Computed values

Within r2SCAN+rVV10, an unsupported (101) thin film of polar orthorhombic HfO<sub>2</sub> (space group Pmn21) with a thickness of 6 metal-atom layers (indexed on a 3.4 × 5.1 × 3.8 Å cell, 1×2 cell, with 1 × (O²⁻ added on the positive face and O²⁻ taken off on the negative face) per 52 Å² cell) (remark: not checked against measurements; it may have no barrier to the lower form; only metastable) is found to have an average cation Bader charge in cation layer 1 (counted from the positive polar surface) of 2.58 e, an average cation Bader charge in cation layer 2 (counted from the positive polar surface) of 2.65 e, an average cation Bader charge in cation layer 3 (counted from the positive polar surface) of 2.65 e, an average cation Bader charge in cation layer 4 (counted from the positive polar surface) of 2.65 e, an average cation Bader charge in cation layer 5 (counted from the positive polar surface) of 2.65 e and an average cation Bader charge in cation layer 6 (counted from the positive polar surface) of 2.57 e. a slab model of the orthorhombic Pca21 ZrO<sub>2</sub> (010) surface (free-standing, 4 cation layers) (polar axis along c, clean surfaces) was studied in r2SCAN+rVV10 (remark: not checked against measurements), where its layer-averaged cation Bader charge (cation layer 1 from the surface, mean of top and bottom) equals 2.58 e and its layer-averaged cation Bader charge (cation layer 2 from the surface, mean of top and bottom) equals 2.67 e.